compound & space group & case & theory & remark & result \\
\hline
h-BN & P63/mmc & interstitial H next to interstitial H, at the measured lattice, charge -1, spin 1/2, about C2h symmetry, nucleus: N with 3 B at 1.43 to 1.50 Å, 2.14 Å from the atom with the most spin, mean of 2 alike & r2SCAN on HSE06 geometries & this charge is never the stable one; in a test radical the isotropic part was over 25% off the all-electron value & isotropic ¹⁴N hyperfine coupling a -0.28 MHz; axial ¹⁴N hyperfine coupling b (A∥ = a + 2b) 0.88 MHz \\
beta-Si$_{3}$N$_{4}$ & - & V$_{N}$–Mg$_{Si}$ center, charge -2, spin 1/2, on the N site with 3 Si at a mean 1.73 Å, about Cs symmetry, nucleus: N with 3 Si at 1.72 to 1.78 Å, 1.78 Å from the atom with the most spin & r2SCAN on HSE06 geometries & in a test radical the isotropic part was over 25% off the all-electron value & isotropic ¹⁴N hyperfine coupling a 7.25 MHz; axial ¹⁴N hyperfine coupling b (A∥ = a + 2b) 0.55 MHz \\
AlN & - & C$_{Al}$ center, charge -2, spin 1/2, about Cs symmetry, nucleus: N with 1 C at 1.53 Å and 3 Al at 1.88 to 1.95 Å, 1.53 Å from the atom with the most spin, mean of 2 alike & DD-PBE0 on HSE06 geometries & this charge is never the stable one & isotropic ¹⁴N hyperfine coupling a 0.77 MHz; axial ¹⁴N hyperfine coupling b (A∥ = a + 2b) 3.24 MHz; quadrupole coupling eQVzz/h of ¹⁴N 2.81 MHz; net spin on the atom (in its Voronoi cell) 0.059 electrons \\
GaN & - & N$_{i}$–B$_{Ga}$ center, charge +2, spin 1/2, about Cs symmetry, nucleus: N with 1 N at 1.39 Å and 2 Ga at 2.00 to 2.01 Å, 1.39 Å from the atom with the most spin, mean of 2 alike & DD-PBE0 on HSE06 geometries & - & isotropic ¹⁴N hyperfine coupling a 2.06 MHz; axial ¹⁴N hyperfine coupling b (A∥ = a + 2b) 7.01 MHz; quadrupole coupling eQVzz/h of ¹⁴N 4.53 MHz; net spin on the atom (in its Voronoi cell) 0.121 electrons \\
sinoite (Si$_{2}$N$_{2}$O) & - & V$_{O}$–B$_{Si}$ center, charge 0, spin 1/2, about C1 symmetry, nucleus: N with 3 Si at 1.71 to 1.74 Å, 1.74 Å from the atom with the most spin & PBEsol on HSE06 geometries & - & isotropic ¹⁴N hyperfine coupling a 30.5 MHz; axial ¹⁴N hyperfine coupling b (A∥ = a + 2b) 3.22 MHz; quadrupole coupling eQVzz/h of ¹⁴N -2.09 MHz; net spin on the atom (in its Voronoi cell) 0.070 electrons \\
3C-SiC & - & N$_{i}$ center, 3C polytype, charge +2, spin 1/2, about C2v symmetry, nucleus: N with 1 C at 1.26 Å and 2 Si at 1.85 Å, part of the defect and with the most spin & HSE06 & - & isotropic ¹⁴N hyperfine coupling a 22.2 MHz; axial ¹⁴N hyperfine coupling b (A∥ = a + 2b) 28.2 MHz; quadrupole coupling eQVzz/h of ¹⁴N 1.81 MHz; field-gradient asymmetry η 0.35; net spin on the atom (in its Voronoi cell) 0.496 electrons; net s spin on the atom (in its PAW sphere) 0.014 electrons \\